Cd4SSe2Te [P3m1], +0.75% biaxial strain in the (0001) plane by PET-OMat-S (machine-learned potential) -> average volume per atom 30.7 A^3/atom